First-principles data

When AlSb (F-43m) with Cd on 6.25% of the Al sites (1.1×10²¹ cm⁻³) (periodic array of neutral dopants, at the undoped r2SCAN+rVV10 lattice, no spin-orbit coupling) is calculated with LAK on r²SCAN geometries (remark: not checked against measurements), the dopant-induced VB edge shift (host-core reference) is 0.186 eV, the spectral weight P_Km(k) of the valence band edge state is 89 %, the Cd contribution to the valence band maximum is 3.9 %, the change in CBM energy due to doping, with the host atom cores as reference is 0.094 eV, the unfolded weight at the conduction band edge E_c is 98 % and the Cd contribution to the conduction band minimum is 2.2 %. When CO adsorbed on Mo(110) with an Cl precoverage of 8.9 nm⁻² (surface cell area 1.12 nm²) is calculated with rev-vdW-DF2 (remark: this method missed its lab check on clean surfaces), the adsorption energy E_ads (negative = bound) is -1.11 eV and the change in adsorbate binding energy from the clean surface (positive = weakened, negative = strengthened) is 0.86 eV.